[HSE06] Ti2Si3C5 (Imm2): calculated smallest direct gap = 1.883 eV
[r2SCAN] NaLi2BrI2 (I4/mmm), at 3 GPa: volume = 24.3 Å³ per atom